First-principles data

beta-Ga2O3, Mo_Ga center, charge 0, spin 3/2, on the Ga site with 6 O at a mean 2.00 Å, about Cs symmetry, nucleus: Ga with 4 O at 1.83 to 1.86 Å, 3.33 Å from the atom with the most spin / DD-PBE0 on HSE06 geometries / ⁶⁹Ga nuclear quadrupole coupling eQV_zz/h: 18.4 MHz / ∫(ρ↑ − ρ↓) dV over the atom's Voronoi cell: 0.004 electrons
wurtzite GaN (P63mc), Fe on Ga's site next to interstitial Li, charge +1, spin 5/2, about Cs symmetry, nucleus: Ga with 4 N at 1.94 to 1.95 Å, 3.2 Å from the atom with the most spin, mean of 2 alike / PBEsol on HSE06 geometries / ⁶⁹Ga nuclear quadrupole coupling eQV_zz/h: -2.80 MHz / ∫(ρ↑ − ρ↓) dV over the atom's Voronoi cell: 0.014 electrons